Crystal & Space group & System & Theory & Remark & Result & experiment \\
\hline
Pd8AuIn2 & C2/m & (001) surface, 6.0 Å film & HSE06 hybrid DFT & - & DOS within ~0.2 eV of E_F 0.478 states/eV per atom & - \\
CaPd2Sn(100) surface & Pna21 & 11.2 Å film & r2SCAN meta-GGA & - & work function φ 3.3 eV & - \\
CaAg2SnS4 & I-42m & Cl substituting for S, 1 in 16 & r²SCAN+rVV10 & - & computed largest E_g near the Fermi energy 1.024 eV; computed ε(lowest unoccupied) − ε(highest occupied) 0.000 eV & - \\
L12 UPb3 & - & - & optPBE-vdW & not the ground state & DOS within ~0.2 eV of E_F 2.131 states/eV per atom; avg. Fermi velocity v_F 1.790 10⁵ m/s; spin polarization near the Fermi level 64.43 %; largest on-site spin moment 2.497 μ_B & ordered moment = 1.7 μB (AuCu3 type, for U, neutron diffraction or Mössbauer) \\
Y2BiO2 & I4/mmm & Mn substituting for Y, 1 in 10 & r2SCAN meta-GGA & - & lattice parameter along the a axis 3.847 angstrom; c 13.46 angstrom; mean distance between the dopant and its 4 nearest neighbours 1.889 angstrom; volume change per atom -1.320 % & - \\
Zn2PBr & P-4m2 & neutral P on the Zn site (PZn), 32-atom cell, from the pure elements & HSE06 hybrid DFT & doubtful: it includes the strain energy of another functional's geometry & E_form 2.1 eV & - \\
ScAsTe & P4/nmm & Ge on the As site (GeAs), 1 in 8 & BEEF-vdW & - & DOS within ~0.4 eV of E_F 0.330 states/eV per atom & - \\
RbCl2F & Cm & Br on the F site (BrF), 1 in 9 & r²SCAN0 & - & computed largest E_g near the Fermi energy 4.836 eV; computed ε(lowest unoccupied) − ε(highest occupied) 4.836 eV & - \\
Ni5GeAs & P4/mmm & neutral As self-interstitial (As_i), 28-atom cell, from the pure elements & MACE-MPA-0 (machine-learned potential) & - & E_form 1.7 eV & - \\
Rh2PtCuAl8 & C222 & Co on the Cu site (CoCu), 1 in 4 & r²SCAN+rVV10 & doubtful: the cells may differ in a second way, such as a distortion that only some of them made, so their differences needn't come from the stated change & ΔE_sub -0.5 eV & - \\
Ag14SnGe & Amm2 & neutral Ag vacancy (site 4 of 7), 32-atom cell & r2SCAN meta-GGA & - & DOS within ~0.4 eV of E_F 0.280 states/eV per atom & - \\
KHBr2 & P63/mmc & - & r²SCAN+rVV10 & - & conduction-band effective mass 0.42 m0 & - \\
Nb4AlGeC2(11-20) surface & P-6m2 & 6.3 Å film & rev-vdW-DF2 & doubtful: it includes the strain energy of another functional's geometry & γ_surf 2.6 J/m2 & - \\
Y5ZrSb6 & C2/m & - & r²SCAN-L & - & DOS within ~0.4 eV of E_F 0.285 states/eV per atom & - \\
Au5AgGa & P4/mmm & neutral Au vacancy defect (VAu) (12-fold site), 28-atom cell, from the pure elements & r2SCAN meta-GGA & - & E_form 0.6 eV & - \\
Be2SSe & P-4m2 & As on the S site (AsS), 1 in 16 & r²SCAN+D4 & - & ΔE_sub 3.4 eV & - \\